According to r2SCAN, Rb3TeF7 (P4/mbm) has a computed least direct gap of 4.42 eV and a computed band gap with spin-orbit coupling of 4.09 eV.
At the r2SCAN level, CaY₅In₆ (Immm, #71) shows a nearest neighbours (Y–In) of 3.23 Å and a nearest neighbours (Ca–In) of 3.29 Å.
At the r2SCAN level, Sc₄NiRu₂Sn (R-3m, #166) shows an electrons per atom (filled shells, Sn 5s) of 1.4, a band centre from the Fermi level (filled shells, Sn 5s) of -8.27 eV, an electrons per atom (filled shells, Sn 5p) of 3.2 and a band centre from the Fermi level (filled shells, Sn 5p) of -3.04 eV.
According to r2SCAN, CaAl₃Ge (I4mm, #107) has an absorption of a small sphere in water (400 to 700 nm) of 11 μm²/μm³ and an absorption of a small sphere in water (700 to 1350 nm) of 5.3 μm²/μm³.
According to r2SCAN, SrCuF₆ (P-1, #2) has a volume of 12.1 Å³ per atom.
At the r2SCAN level, Hf₄AuC₂As (P-6m2, #187) shows a volume of 16.1 Å³ per atom.
At the r2SCAN level, Ni₈GaAs₂ (C2/m, #12) shows a unscreened plasma energy of free electrons of 3.64 eV, a least unscreened plasma energy over polarisations of 3.13 eV, a lowest plasmon of 18.58 eV, a plasmonic quality −ε1/ε2 at 633 nm of 0.27, a sunlight absorbed by an opaque piece of 39 % and a daylight through a 10 nm film of 26 %.
At the r2SCAN level, MoRh (P4/mmm, #123) shows a states at the Fermi level of 0.49 per eV per atom.
According to r2SCAN, La₂RhPdAs₂O₂ (P-4m2, #115) has a field gradient Vzz (La) of 8.25 ×10²¹ V/m², a field gradient's asymmetry (La) of 0.12, a quadrupole coupling size (La) of 41.1 MHz, a highest NQR line (La) of 8.79 MHz, a field gradient Vzz (Rh) of 3.05 ×10²¹ V/m² and a field gradient's asymmetry (Rh) of 0.00.
At the r2SCAN level, HoNi₂B₂C (I4/mmm, #139) shows a reflectance (450 nm) of 52 %, a reflectance (550 nm) of 49 %, a reflectance (633 nm) of 52 % and a reflectance (650 nm) of 53 %.
According to r2SCAN+U, CsRb₂V₃F₁₂ (P-1, #2) has a mean Bader charge (Cs) of 0.93 e, a mean Bader charge (Rb) of 0.94 e, a mean Bader charge (V) of 2.12 e and a mean Bader charge (F) of -0.76 e.
At the r2SCAN+rVV10 level, NdBr₂F (R3m, #160) shows a distance to the next valence band of 0.17 eV.
At the r2SCAN+U level, Sr₂BiFeO₆ (I4/m, #87) shows a largest spin moment within a sphere of 3.94 μB.
According to r2SCAN, ZrPd₅Si (P4/mmm, #123) has a shear modulus of 66.2 GPa, a Young's modulus of 177 GPa, a Poisson ratio of 0.34, a density of 9.86 g/cm³, a hydrostatic bulk modulus of 183 GPa and a universal anisotropy index of 0.26.
According to r2SCAN shifted to the HSE06 gap, Eu₃SbO₇ (Cmcm, #63) has a refractive index at 589 nm (along a) of 2.14, a refractive index at 589 nm (along b) of 2.09 and a refractive index at 589 nm (along c) of 2.07.
According to r2SCAN, RaTi(AsO₄)₂ (C2/m, #12) has an energy above hull of 0.0 meV/atom, a cohesive energy of 5.16 eV/atom, a density of 4.98 g/cm³ and a formation energy with spin-orbit coupling of -2.271 eV/atom.
According to r2SCAN, the Mössbauer hyperfine parameters of 119Sn in Ag₅GaSn (C2/c, #15) has an isomer shift against CaSnO3 or SnO2 (Sn) of 2.18 mm/s, a quadrupole splitting (Sn) of -1.04 mm/s, a field gradient Vzz (Sn) of 12.1 ×10²¹ V/m² and a field gradient's asymmetry (Sn) of 0.49.
According to r2SCAN+U, Tl₂PuTa₃O₁₂ (R-3m, #166) has a mean Bader charge (Tl) of 0.87 e, a mean Bader charge (Pu) of 2.83 e, a mean Bader charge (Ta) of 3.07 e and a mean Bader charge (O) of -1.15 e.
According to r2SCAN, In₂AlCrSe₆ (C2/c, #15) has an elastic constant (C11) of 85.7 GPa, an elastic constant (C12) of 35.1 GPa, an elastic constant (C13) of 36.0 GPa, an elastic constant (C22) of 114 GPa, an elastic constant (C23) of 45.4 GPa and an elastic constant (C33) of 107 GPa.
At the r2SCAN shifted to the HSE06 gap level, beta-Li₃PO₄ shows a refractive index at long wavelengths of 1.56, an electronic permittivity of 2.43, a refractive index at 589 nm of 1.57, a birefringence at long wavelengths of 0.003, a birefringence at 589 nm of 0.003 and a Abbe number of 87. In experiments on Li3PO4 (Pmn21), the refractive index is 1.55 (lithiophosphate, at 589 nm, least principal value).
At the r2SCAN level, Mg3Zn8Sn (P3m1) shows a width of hyperbolic range of 0.00 eV and a mean interband ε2 from 800 to 2500 nm of 111.
At the r2SCAN+rVV10 level, GeSbS (C2/m) shows a bulk modulus of 28 GPa.
At the r2SCAN level, V₄CuGaC₂ (P-6m2, #187) shows an absorption of a small sphere in water (400 to 700 nm) of 13 μm²/μm³ and an absorption of a small sphere in water (700 to 1350 nm) of 4.9 μm²/μm³.
According to r2SCAN, NbVMo₂B₄ (Amm2, #38) has a nearest neighbours (B–B) of 1.79 Å, a nearest neighbours (V–B) of 2.28 Å, a nearest neighbours (Mo–B) of 2.31 Å and a nearest neighbours (Nb–B) of 2.35 Å.